CrRh2S4 in P4122; DFT-r2SCAN; volume: 17.1 Å3/atom
HfMgAs₂ in R-3m; DFT-r2SCAN; volume: 20.5 Å3/atom
GaSnBrCl2 in P21/m; r2SCAN+rVV10; volume: 32.5 Å3/atom
Sr2InSbS5 in Cmc21; r2SCAN+rVV10; volume: 24.6 Å3/atom